crystal, space group, system, theory, remark, result
Ti8Al3, C2/m, "neutral Al vacancy (next to 12 Ti), 33-atom cell", DFT (PBEsol), -, density of states within about 0.4 eV of the Fermi level 1.132 states/eV per atom
YAuBi2, "P4/mmm, no. 123", "neutral Bi monovacancy, 32-atom cell", HSE06 hybrid DFT, -, density of states within about 0.4 eV of the Fermi level 0.383 states/eV per atom
Ti2In5, "P4/mbm, no. 127", "Sn at the Ti position, 1 in 8", HSE06 hybrid DFT, -, density of states within about 0.4 eV of the Fermi level 0.451 states/eV per atom
Sc4Zn3Si, "R-3m, no. 166", "neutral Sc-on-Zn antisite defect (next to 8 Sc, 3 Si and 3 Zn), 32-atom cell", DFT-LDA, -, density of states within about 0.4 eV of the Fermi level 0.858 states/eV per atom
NbCoAl, I4mm, "Ta substituting for Nb, 1 in 9", HSE03, -, density of states within about 0.4 eV of the Fermi level 0.375 states/eV per atom; spin polarisation near the Fermi level -10.83 %; net spin moment of the cell 15.18 μB; largest spin moment on one atom 1.715 μB
LaAgCuGe2, "I-4m2, no. 119", -, HSE06 hybrid DFT, -, density of states within about 0.4 eV of the Fermi level 0.221 states/eV per atom
FeCo3Al2, "P4/mmm, no. 123", -, r²SCAN+rVV10, -, density of states within about 0.4 eV of the Fermi level 0.274 states/eV per atom; spin polarisation near the Fermi level 18.72 %; largest spin moment on one atom 3.035 μB
ZrMo3S7Cl, P1, close pair, optB88-vdW, -, density of states within about 0.4 eV of the Fermi level 0.193 states/eV per atom
SrRuSi3, "I4mm, no. 107", "neutral Si monovacancy (4-fold site), 25-atom cell", r2SCAN meta-GGA, -, density of states within about 0.4 eV of the Fermi level 0.490 states/eV per atom
La2AsTe, "R3m, no. 160", -, optB88-vdW, -, density of states within about 0.4 eV of the Fermi level 0.539 states/eV per atom
LaPd2Sb2, "Cmme, no. 67", "Hf at the La position, 1 in 6", DFT (PBEsol), -, density of states within about 0.4 eV of the Fermi level 0.413 states/eV per atom
TiCoGe, "Cmc21, no. 36", -, r2SCAN meta-GGA, -, density of states within about 0.4 eV of the Fermi level 0.794 states/eV per atom
Sc3URe8, "P3m1, no. 156", "neutral Re-on-Sc antisite defect (next to 12 Re, 1 Sc and 3 U), 36-atom cell", DFT-LDA, -, density of states within about 0.4 eV of the Fermi level 1.113 states/eV per atom; net spin moment of the cell 0.000 μB; largest spin moment on one atom 0.000 μB
AuBi2F12, "P-1, no. 2", -, DFT-LDA, -, density of states within about 0.4 eV of the Fermi level 0.210 states/eV per atom
TiSnNbS6, "Cm, no. 8", "Bi at the Sn position, 16.7% Bi", HSE06+D3(BJ), -, density of states within about 0.4 eV of the Fermi level 0.221 states/eV per atom
NbW3S3Se5, "Pm, no. 6", "neutral Se monovacancy (site 1 of 5), 24-atom cell", vdW-DF2, "doubtful: the average over energy may be far from the value at the Fermi level itself, and can even change the other way", density of states within about 0.4 eV of the Fermi level 0.177 states/eV per atom
MoIr6Rh, "P-6m2, no. 187", "neutral Ir monovacancy (site 2 of 2), 24-atom cell", optB88-vdW, -, density of states within about 0.4 eV of the Fermi level 0.985 states/eV per atom
ordered Cu2Te0.5Se2.5, "Pmmn, no. 59", "As at the Se position (next to 4 Cu), 1 in 20", HSE06 hybrid DFT, -, density of states within about 0.4 eV of the Fermi level 0.451 states/eV per atom
LaPt2SnP, "Cmme, no. 67", "C at the P position, 1 in 6", r2SCAN meta-GGA, -, density of states within about 0.4 eV of the Fermi level 0.456 states/eV per atom
TaCo2Al, "Fm-3m, no. 225", "W at the Al position, 1 in 8", DFT (PBEsol), -, density of states within about 0.4 eV of the Fermi level 0.609 states/eV per atom; spin polarisation near the Fermi level -6.04 %; net spin moment of the cell 18.35 μB; largest spin moment on one atom 1.197 μB
MnFe7Pt3Ni3, "P4mm, no. 99", -, HSE06 hybrid DFT, -, density of states within about 0.4 eV of the Fermi level 0.408 states/eV per atom; spin polarisation near the Fermi level -45.39 %; largest spin moment on one atom 3.935 μB
Nb2Pd9Sb, "P4/mmm, no. 123", "neutral Pd-on-Nb antisite defect, 24-atom cell", r²SCAN-L, -, density of states within about 0.4 eV of the Fermi level 0.545 states/eV per atom
CoPtNi3Al5, "P4mm, no. 99", -, MVS, -, density of states within about 0.4 eV of the Fermi level 0.455 states/eV per atom
YCoAl5, P4/mmm, -, HSE06 hybrid DFT, -, density of states within about 0.4 eV of the Fermi level 0.235 states/eV per atom; shear modulus (Hill average) 79.30 GPa; Young's modulus (Hill average) 188.2 GPa; elastic constant C11 217.5 GPa; elastic constant C12 40.80 GPa; elastic constant C13 40.18 GPa
Sc3CoAl5, "Amm2, no. 38", "neutral Sc-on-Al antisite defect (6-fold site), 36-atom cell", HSE06 hybrid DFT, -, density of states within about 0.4 eV of the Fermi level 0.364 states/eV per atom
orthorhombic lanthanum vanadite, -, "Cl at the O position (5-fold site), 1 in 24", DFT (PBEsol), not the ground state, density of states within about 0.4 eV of the Fermi level 0.479 states/eV per atom; spin polarisation near the Fermi level 86.00 %; net spin moment of the cell 16.97 μB; largest spin moment on one atom 1.572 μB
Sr4GaBi, C2/c, -, HSE06 hybrid DFT, -, density of states within about 0.4 eV of the Fermi level 0.509 states/eV per atom
MnFe3Si4, "R3, no. 146", "Ga at the Si position (next to 6 Fe, 1 Mn and 6 Si), 1 in 16", HSE06 hybrid DFT, -, density of states within about 0.4 eV of the Fermi level 0.174 states/eV per atom; spin polarisation near the Fermi level 40.75 %; net spin moment of the cell 34.98 μB; largest spin moment on one atom 3.230 μB
Sr3NiAl3Ge2, "P31m, no. 157", "neutral native Al interstitial, 27-atom cell", mBEEF, -, density of states within about 0.4 eV of the Fermi level 0.273 states/eV per atom
La2SnPbO2, "P4mm, no. 99", -, HISS, doubtful, density of states within about 0.4 eV of the Fermi level 0.183 states/eV per atom
InGa4P2N2Sb, Cm, -, r2SCAN meta-GGA, doubtful, density of states within about 0.4 eV of the Fermi level 0.092 states/eV per atom
Nb3Se4, "P63/m, no. 176", "P at the Se position (6-fold site), 1 in 24", SOGGA11, -, density of states within about 0.4 eV of the Fermi level 0.451 states/eV per atom